At the RPBE//r²SCAN+rVV10 level, the reaction EtOH → C2H5O* + H* (by C-H scission; EtOH = ethanol) on clean Cu(111) (0.88 nm² surface unit cell) (remark: r2SCAN+rVV10 missed its lab check on barriers) shows an activation barrier (from the adsorbed state) of 1.41 eV and a transition-state energy (relative to the separated reactants) of 1.62 eV.

According to HSE06 on r²SCAN geometries, a Ga atom (bonded to 4 O; 3.56 Å from the defect) at interstitial H (charge -1; as H on metal; nearest metals In at 1.8 Å, In at 2.0 Å, Ga at 2.8 Å, In at 3.1 Å and Zn at 3.2 Å) in a-In–Ga–Zn–O with cation ratio In:Ga:Zn = 2:2:1 (remark: such values missed their lab check; a learned potential made the glass; usually not the lowest form at this charge) has a quadrupole coupling C_Q of ⁷¹Ga of 29.5 MHz.

According to DD-r²SCAN, Se on Si's site in zinc-blende SiGe (space group F-43m) (an ordered alloy, net spin 0 μB at charge +2 and 1 μB at charge +1) (remark: such values missed their lab check) has an emission width at 0 K (electron capture at charge +2) of 0.07 eV and an emission width at 0 K (hole capture at charge +1) of 0.07 eV.

According to harmonic transition-state theory on r²SCAN+rVV10//rev-vdW-DF2, decomposition of adsorbed CCHCH(O)CCC to adsorbed CCCCHO and adsorbed CHC on the Ru(101̄1) surface (remark: the same calculation in rev-vdW-DF2 missed its lab check on barriers) has a log10 of the forward rate constant in s⁻¹ (200 °C) of 6.2, a log10 of the forward rate constant in s⁻¹ (300 °C) of 7.5, a log10 of the forward rate constant in s⁻¹ (400 °C) of 8.4 and a log10 of the backward rate constant in s⁻¹ (300 °C, per site at unit coverages) of -0.5.

At the RPBE level, 7 atomic planes of B1 TiN(111), N-terminated, between CsCl-type RuAl(110) electrodes (films in order from the bottom, supercell of 6/10/6 surface cells, strained ≤ 1.6% to match, close-packed rows of each film at 19° then 19° to those of the film below) (remark: the same calculation in r2SCAN missed its lab check; an idealized interface) shows a work of adhesion (between the TiN and the upper RuAl) of 2.02 J/m².

According to r2SCAN meta-GGA, Mn in place of Si at the (011) twin boundary in C54-phase TiSi₂ (0.88 solutes/nm², a < b < c setting) (remark: the functionals differ on the solute's moment) has a magnetic moment of the Mn solute of 2.96 μB.

According to r2SCAN meta-GGA, the (213̄3) twin boundary in Mg-type Re (remark: not checked against measurements) has a work of separation of 5.93 J/m².

According to r²SCAN+rVV10, tricarbonyl(1,3-cyclohexadiene)ruthenium adsorbed on a full inhibitor layer of butylphosphonic acid (bound by BuPO3H2 + OH* → PC4H10O3* + H2O; 3.4 per nm²), less one molecule per cell, on amorphous SiO2 with 4.1 OH per nm² (1.45 nm² cell) (remark: one patch of a glass that a learned potential made; the slab has a lower form) has a shortest distance from the molecule's Ru to an inhibitor's O of 3.48 Å, a height of the precursor's Ru above the undisturbed layer's top heavy atom of -2.5 Å and a net Bader charge of the adsorbed molecule of 0.00 e.

According to optB88-vdW//r²SCAN+rVV10, the reaction [C5H7O2]* + Hf(NMe2)4 → NMe2* + [C5H7O2]Hf(NMe2)3* (Hf(NMe2)4 = tetrakis(dimethylamido)hafnium) at a full inhibitor layer of acetylacetone (enol) (bound by Hacac + OH* → C5H7O2* + H2O; 3.6 per nm²), less one molecule per cell, on amorphous Al₂O₃ with 7.2 OH per 100 Å² of surface (1.11 nm² surface unit cell) (remark: not checked against measurements; an unconfirmed saddle; one patch of a glass that a learned potential made; the slab has a lower form) has a transition-state energy (relative to the separated reactants) of 1.34 eV and an activation barrier (from the adsorbed state) of 2.41 eV.

At the DFT (PBEsol) level, wurtzite Ga₀.₇₅Sc₀.₂₅N with 8.33% B on the cation sublattice (zero stress, one Ga₃₂Sc₁₂B₄N₄₈ special quasirandom structure (SQS)) (remark: not checked against measurements) shows a longitudinal sound speed along c at open circuit of 7.30 km/s.

At the HSE06 on r²SCAN+rVV10 geometries level, Sn:Hf₀.₅Zr₀.₅O₂, monoclinic P21/c, with Sn on 6.25% of cation sites and uncompensated V_O on 3.12% of O sites (zero stress, one Hf₁₅Zr₁₅Sn₂O₆₂ special quasirandom structure (SQS)) (remark: not checked against measurements) shows a computed band gap (counting any defect levels) of 3.8 eV.

At the rev-vdW-DF2 on r²SCAN+rVV10 geometries level, one H2 molecule in HfO₂ in non-crystalline form (at the migration bottleneck of one glass model, centred 1.46 Å from the nearest atom before gas insertion, tightest contact 1.70 Å from guest H to host O) (remark: not checked against measurements; a learned potential made the glass; bonds of the glass change; for the intact gas, which may also react with the glass; the gas reacts beyond the saddle; a lower path may be missing) shows a barrier to permeation (highest point of the easiest path through the glass, relative to the free gas) of 2.61 eV and a barrier to diffusion (highest point of the easiest path through the glass, relative to the lowest site) of 1.78 eV.